| Crystal | Symmetry | Case | Functional | Remark | Result |
|---|---|---|---|---|---|
| ordered Mg₀.₇₅Cd₀.₂₅Te | P-43m, #215 | Pt_Mg, alloy with an ordered atomic arrangement | DD-RSH-CAM | - | shortest Pt–Te bond length, q = +2 2.57 Å; off-centre displacement of the Pt atom at charge +2 0.13 Å; shortest Pt–Te bond length, q = +1 2.59 Å; off-centre displacement of the Pt atom at charge +1 0.27 Å; shortest Pt–Te bond length, q = -1 2.69 Å; off-centre displacement of the Pt atom at charge -1 0.01 Å |
| yttrium oxide (Y₂O₃) | Ia-3, #206 | bixbyite, tensile strain along [100] with the remaining stresses zero | r²SCAN | on a k-mesh that may miss the band edges | calculated energy gap Eg at tensile strain ε = 0% 4.66 eV; calculated energy gap Eg at tensile strain ε = 1% 4.64 eV; calculated energy gap Eg at tensile strain ε = 2.5% 4.60 eV; calculated energy gap Eg at tensile strain ε = 5% 4.49 eV; calculated energy gap Eg at tensile strain ε = 7.5% 4.32 eV; calculated energy gap Eg at tensile strain ε = 10% 4.12 eV |
| Ru_5 cluster on monolayer MoTe₂ | - | lowest-energy structure found, unreacted with the surface | r2SCAN+rVV10 | this method missed its lab check; an atom lies within the surface; includes the cost of raising sunken adatoms to the surface; rests on an intact structure that is metastable against reacting with the surface | binding energy per atom relative to isolated adatoms (positive = bound) -0.26 eV; detachment energy of one atom to an isolated adatom 0.12 eV |
| AlAs(110) (clean surface) | - | reaction GeH4(g) → GeH3* + H* (dissociative adsorption; GeH3 goes to the Al atom and H to the As atom) at two bonded surface atoms (bare Al and bare As), lateral cell size 1.36 nm² | r2SCAN+rVV10 | its k-points omit Γ, so the gap may be too wide | top of the slab's occupied states referenced to vacuum before the step -5.81 eV; slab ε_LUMO referenced to the vacuum level (before reaction) -3.96 eV |
| SiH₃Cl* dissociating into SiH₃* and Cl* on Ru/Si-terminated RuSi (CsCl type) (110) precovered with 6.2 CO per square nanometre | - | lateral cell area: 0.97 nm² | r2SCAN+rVV10//rev-vdW-DF2 | the same calculation in rev-vdW-DF2 missed its lab check on clean surfaces' barriers; the surface itself rearranges | transition-state energy relative to the separately adsorbed products 0.86 eV |
| amorphous InGaO_x (In/Ga = 3/1) | - | O atom (neighbours In at 2.12 Å (which has 5 O), In at 2.12 Å (6 O), In at 2.18 Å (5 O); 2.54 Å from the defect) at an O vacancy holding one H (charge +1; as H on metal; the missing O was bonded to 3 In and 1 Ga; nearest metals Ga at 2.0 Å, In at 2.1 Å, In at 2.2 Å, In at 2.4 Å and In at 3.6 Å) | r²SCAN | not checked against measurements; a learned potential made the glass; without the cell's charged background, about 0.2 eV higher per unit of positive charge; with the core hole its sign may differ | initial-state O 1s core-level binding energy shift relative to the O average in the defect-free film -0.01 eV; defect-induced initial-state shift in the O 1s binding energy of the same atom 0.45 eV |
| wurtzite InN | P63mc | V on In's site, charge +2, no free-carrier scattering, averaged over directions | HSE06 (partly with r2SCAN force constants) + T-matrix and Boltzmann transport | the same calculation in r2SCAN missed its lab check on dopants that give free carriers; the defect's scattering is probably a little low; the change in the bonds probably reaches beyond the atoms calculated; from a small supercell, whose images affect the defect strongly | lattice contribution to the thermal conductivity at 300 K with 1 × 10¹⁷ defects per cm³ 132 W/(m·K); κL at 300 K with 1 × 10¹⁸ defects/cm³ 128 W/(m·K); kL (300 K, defect conc. 1e19 cm⁻³) 108 W/(m·K); κ_latt(300 K) at a defect concentration of 1×10²⁰ cm⁻³ 63.8 W/(m·K); lattice thermal conductivity κL (300 K, 1e21 defects/cm³) 25.9 W/(m·K) |
| slab of Pca2_1 Hf₀.₅Zr₀.₅O₂(111) in contact on both sides with the (111) surface of short-circuited iridium electrodes | - | 6 cation planes thick, ordered alloy, fcc Ir strained to fit the film, abrupt single-domain model, polarization counted from cubic fluorite, with 1/2 O added and 1/2 H added for each outermost cation at its top interface, polarized toward the top interface | TASK on r2SCAN+rVV10 geometries | not checked against measurements | out-of-plane electric field Ez inside the film (negative if antiparallel to P) 5.2 MV/cm |
| Si₂Cl₆ adsorbed on Ni/Si-terminated NiSi(111) precovered with 0.6 iPr-dad per nm² | - | 1.54 nm² cell, iPr-dad: 1,4-diisopropyl-1,4-diazabutadiene | r2SCAN+rVV10//rev-vdW-DF2 | the same calculation in rev-vdW-DF2 missed its lab check on clean surfaces | adsorption energy ΔE_ads (exothermic negative) -0.68 eV |
| monoclinic hafnium oxide | - | Hᵢ-Y_Hf complex, charge-state-specific ground-state geometry | DD-r2SCAN | the pair may not be bound; not checked against measurements | charge-state transition level (0/2−) referenced to the VBM 4.76 eV; rate of change with pressure of ET − EV for the (0/-2) level 16 meV/GPa; pressure dependence of the (0/-2) level depth below EC, d(EC − ET)/dP -8 meV/GPa |
| YAG (Y3Al5O12) | Ia-3d | Cr on Y's site | DD-RSH-CAM | less sure for a partly filled d or f shell; a charge may not be stable; the carriers may be the host's own; the host's gap may be too wide; this method missed its lab check | charge-state transition level (1−/2−) referenced to the VBM 7.94 eV; charge-state transition level (1−/2−) under the CBM 0.14 eV; charge-state transition level (2−/3−) referenced to the VBM 8.04 eV; charge-state transition level (2−/3−) under the CBM 0.04 eV |
| α-cristobalite SiO2(101) with 4.9 single silanols per nm² | - | reaction O-GeF3* + H2O → O-GeF2(OH)* + HF (co-reactant's ligand exchange; following O-H* + GeF4 → O-GeF3* + HF; the grafted Ge is bonded to one O of the surface), 1.63 nm² cell | transition-state theory on HSE06-D3(BJ)//r2SCAN+rVV10 with a ωB97M-V cluster correction | r2SCAN+rVV10 missed its lab check on barriers; a higher saddle may lie on the way; the products lie above the transition state | common logarithm of the reaction rate in s⁻¹ per open site under 1 Torr of reactant gas at 100 °C 3.9; common logarithm of the reaction rate in s⁻¹ per open site under 1 Torr of reactant gas at 200 °C 3.1; common logarithm of the reaction rate in s⁻¹ per open site under 1 Torr of reactant gas at 300 °C 2.6; common logarithm of the reaction rate in s⁻¹ per open site under 1 Torr of reactant gas at 400 °C 2.2; decadic logarithm of the unimolecular rate constant (s⁻¹) for reaction of the adsorbed complex at 100 °C 7.1; decadic logarithm of the unimolecular rate constant (s⁻¹) for reaction of the adsorbed complex at 200 °C 8.1 |
| Ga₂O₃ (amorphous) | - | O atom (bonded to 3 Ga; 3.73 Å from the defect) at interstitial H (charge -1; as H on metal; nearest metals Ga at 1.6 Å, Ga at 2.0 Å, Ga at 3.1 Å, Ga at 3.6 Å and Ga at 3.6 Å) | r²SCAN | not checked against measurements; a learned potential made the glass; usually not the lowest form at this charge; without the cell's charged background, about 0.2 eV higher per unit of positive charge; with the core hole its sign may differ | initial-state O 1s core-level binding energy shift relative to the O average in the defect-free film 0.55 eV; defect-induced initial-state shift in the O 1s binding energy of the same atom -0.05 eV |
| Mo(C₆H₆)(CO)₃ on C₆H₆-precovered Mo(110) (1.7 C₆H₆/nm²) | - | lateral cell area: 1.75 nm² | rev-vdW-DF2 | this method missed its lab check on clean surfaces | adsorption energy ΔE_ads (exothermic negative) -5.40 eV |
| a Si vacancy near the interface of HfO2/SiO2 on Si(001) | - | 7.2 Å into the Si from interface 1, the upper (001) face of Si against SiO2, at a site bonded to 4 Si | r²SCAN | one site in one model; the defect moves or rebonds away from this site; the same calculation in HSE06 missed its lab check | Et − Ev (-1/-2), Si 0.72 eV |
| Bi₃SbTe₆ | R-3m, #166 | Hᵢ, alloy with an ordered atomic arrangement | r2SCAN+rVV10 with HSE06 band edges | a lower state may be missing; this method missed its lab check on levels | E_ZPL (electron capture, initial charge 0) 0.45 eV; relaxation energy E_rel (electron capture, initial charge 0) 0.53 eV |